1. PbAlAg2La (I4mm, no. 107), 1 + 1 superlattice: PBEsol calculated bandgap energy 0.00 eV
2. NbHfCSe (P-6m2, no. 187): vdW-DF-cx density of electronic states g(E) within roughly 0.4 eV on either side of the Fermi level 0.357 states/eV per atom